According to r2SCAN+U, Al9Fe2Si4O24 (C2/m, #12) has a computed band gap of 0.24 eV.

According to DFT-HSE06, K4PdAs2S8 (P-1) has a computed band gap of 2.74 eV.

According to DFT-HSE06, SrO2 (Immm, #71) has a computed band gap of 4.21 eV.

According to DFT-HSE06, MnCs3H5 (I4/mcm, #140) has a computed band gap of 3.43 eV.

At the DFT-HSE06 level, LaAgOS (P4bm) shows a computed band gap of 2.71 eV.

According to DFT-HSE06, FeSnF6·6H2O (R-3, #148) has a computed band gap of 2.59 eV.

At the DFT-HSE06 level, CaAg2F12 (P-4m2) shows a computed band gap of 2.91 eV.

At the DFT-HSE06 level, MoCrYO6 (P-31c, #163) shows a computed band gap of 2.71 eV.